DFT results

crystal, space group, case, theory, result
YNiGe2(100) surface, Cmcm, 8.1 Å film, HSE03, work function 4.03 eV
BeCd2SeTe2, Imm2, "(010) surface, 4.3 Å film", r²SCAN, calculated smallest direct gap 2.061 eV
Zr2TiN(100) surface, Immm, 8.2 Å film, DFT-LDA, work function 3.12 eV
Y2PtGa2, C2/m, -, r²SCAN, lattice constant a 10.61 Å; lattice constant b 4.306 Å; lattice constant c 10.48 Å; density 7.968 g/cm³; mean distance to the nearest neighbour 2.748 Å; β of the conventional cell 117.0 °
Ag2TcBr6, -, "Zn substituting for Ag in a sheet, 1 in 8", HSE12s, work function 6.70 eV
Hf5TaFe4, P4/mmm, -, GGA-PBEsol, volume 15.8 Å³/atom
V2Fe3Al, P4/mmm, -, AM05, net magnetic moment 0.12 μB/atom
TiTaWRu, P4mm, -, GGA-PBEsol, elastic Debye temperature 358.3 K
Zr2Pd3Te10, P-1, -, DFT-LDA, density of states within about 0.4 eV of the Fermi level 0.502 states/eV per atom
NaLiSeO4, I-4, -, HSE, formation energy -1.45 eV/atom
BaAu2Sn, P6_3/mmc, "Cu_Au defect, 25% Cu", r²SCAN, lattice constant a 4.686 Å; lattice constant c 11.53 Å; mean distance from the doped site to its 10 nearest neighbours 3.118 Å; change in volume per atom -1.608 %
In6TeS3Se2, Cm, "nanosheet, 1 layer", rev-vdW-DF2, mean electron effective mass 0.20 m_e